Calculations on Cu4SiGeS6 in Cm with r²SCAN yield a ⟨d_NN⟩ (S site, 4-fold coordination) of 2.267 angstrom.

Calculations on monoclinic Zn2CdBeS4 in Cm with r²SCAN yield a ⟨d_NN⟩ (S site, 4-fold coordination) of 2.338 angstrom.

Calculations on monoclinic ZnHgMgS3 in Cm with r²SCAN yield a ⟨d_NN⟩ (S site, 4-fold coordination) of 2.451 angstrom.